First-principles data

Q: What does r²SCAN+rVV10 give for PdAl2Br8 (C2/m)?
A: The volume per atom is 31 Å3/atom.

Q: What does DFT (r2SCAN) give for tetragonal Au2ThSi2 (I4/mmm)?
A: The formation energy is -0.6 eV per atom.

Q: What does hybrid DFT (HSE06) give for Cs4Sr(SH)3(SeH)3 (R3c)?
A: The volume per atom is 30 Å3/atom.

Task: estimate the DFT (r2SCAN) result for Hf2ZnSnSb2 (P-4m2).
Answer: formation energy -0.3 eV per atom

Task: estimate the hybrid DFT (HSE06) result for monoclinic InAs2O6 (P2_1/c).
Answer: calculated minimum direct band gap 4.03 eV, calculated electronic band gap E_g with SOC included 4.03 eV, crystal density 4.49 g/cm^3 and energy relative to competing phases -20 meV per atom

Q: What does r²SCAN+rVV10 give for CsY30N30 (C2/m)?
A: The B_0 is 157 GPa.

Task: estimate the r²SCAN+rVV10 result for tetragonal In2RaTe4 (I422).
Answer: volume per atom 39 Å3/atom

Q: What does DFT (r2SCAN) give for Co14Ni (P42/mnm)?
A: The B_0 is 215 GPa.

Q: What does DFT (r2SCAN) give for orthorhombic Nb2RbO4(100) (Amm2)?
A: The surface energy per unit area is 0.8 J/m^2.

Q: What does DFT (r2SCAN) give for trigonal Cu3Ir2 (P-3m1)?
A: The magnetization M is 0.0 μB per atom.

Task: estimate the r²SCAN+rVV10 result for CsSnTe2 (C2/m).
Answer: energy relative to competing phases 30 meV per atom

Q: What does DFT (r2SCAN) give for LiWN2 (P63/mmc) (remark: the magnetic order is undecided)?
A: The maximum on-site magnetic moment is 0.16 μB, the saturation magnetisation μ_0M_s is 0.15 T and the Fermi-level spin polarization magnitude is 51 %.